First-principles data

Calculations on anatase TiO₂ (I41/amd) doped with Cl on 3.12% of the O sites (1.8×10²¹ cm⁻³) (dopants neutral and periodically arranged, cell fixed at undoped r2SCAN, Wyckoff site symmetry m, no SOC) with r2SCAN (remark: the same calculation in HSE06 missed its lab check) yield an optical effective mass of the electrons of 1.35 m_e and a unscreened plasma energy of 1.37 eV. With r2SCAN+rVV10, we obtain for the reaction NH3(g) → N(surface) + 3/2 H2(g) on Nb(110) + 9.8 N/nm² (adsorbed on the bare surface) (cell area 0.92 nm²) (remark: this method missed its lab check; a rebuilt layer, which a real surface needn't reach) a mean reaction energy (from zero up to this coverage) of -1.91 eV.